gaseous NiF(dmamp), name: (1-dimethylamino-2-methyl-2-propoxo)fluoronickel
functional: ωB97M-V without VV10//ωB97X-D3(BJ)
remark: not checked against measurements
average static electronic dipole polarizability: 16.2 Å³

gaseous LaCl2(SMe), name: dichloro(methanethiolato)lanthanum
functional: ωB97M-V without VV10//ωB97X-D3(BJ)
remark: not checked against measurements
average static electronic dipole polarizability: 16.2 Å³

gaseous GeH2(tBu), name: (tert-butyl)dihydridogermanium
functional: ωB97M-V without VV10//ωB97X-D3(BJ)
remark: not checked against measurements
average static electronic dipole polarizability: 13.1 Å³

gaseous AlClBr2, name: dibromochloroaluminium
functional: ωB97M-V without VV10//ωB97X-D3(BJ)
remark: not checked against measurements
average static electronic dipole polarizability: 11.8 Å³

gaseous [GaBr3]2, name: gallium tribromide dimer
functional: ωB97M-V without VV10//ωB97X-D3(BJ)
remark: not checked against measurements
average static electronic dipole polarizability: 27.1 Å³

gaseous Ti(NEtMe), name: (ethylmethylamido)titanium
functional: ωB97M-V without VV10//ωB97X-D3(BJ)
remark: not checked against measurements; a ground state's spin is unsure
average static electronic dipole polarizability: 21.6 Å³

gaseous SnH2(OMe)2, name: dihydridodimethoxotin
functional: ωB97M-V without VV10//ωB97X-D3(BJ)
remark: not checked against measurements
average static electronic dipole polarizability: 10.8 Å³

gaseous AlH(SH), name: hydrido(sulfanyl)aluminium
functional: ωB97M-V without VV10//ωB97X-D3(BJ)
remark: not checked against measurements
average static electronic dipole polarizability: 9.11 Å³

gaseous Ir(C2H4)2, name: bis(ethylene)iridium
functional: ωB97M-V without VV10//ωB97X-D3(BJ)
remark: not checked against measurements
average static electronic dipole polarizability: 13.6 Å³

gaseous NiH2, name: nickel dihydride
functional: ωB97M-V without VV10//ωB97X-D3(BJ)
remark: not checked against measurements; a ground state's spin is unsure
average static electronic dipole polarizability: 4.92 Å³

gaseous InH(NMe2)2, name: bis(dimethylamido)hydridoindium
functional: ωB97M-V without VV10//ωB97X-D3(BJ)
remark: not checked against measurements
average static electronic dipole polarizability: 16.4 Å³

gaseous Co(PF3)3, name: tris(trifluorophosphine)cobalt
functional: ωB97M-V without VV10//ωB97X-D3(BJ)
remark: not checked against measurements
average static electronic dipole polarizability: 15.4 Å³